{"formula": "L12 CoNi3", "sg": "Pm-3m", "xc": "DFT (r2SCAN)", "unit-cell parameter a [Å]": 3.484, "theoretical density [g/cm3]": 9.226, "average distance from each atom to its closest neighbor [Å]": 2.464, "average distance d_avg from Ni to the 12 nearest atoms [Å]": 2.464}
{"formula": "Y2BiCu3O6", "sg": "C2/m", "xc": "DFT (LDA)", "remark": "doubtful: it includes the strain energy of another functional's geometry", "mixing energy relative to YCuO₂ and BiCuO₂ in the R3̄m structure [meV atom⁻¹]": -10.89}